DFT results

formula	system	theory	substitution energy E_sub [eV]
perovskite FeSrO₃	ruthenium-for-iron substitution (Ru_Fe), 1 in 7	r²SCAN	0.95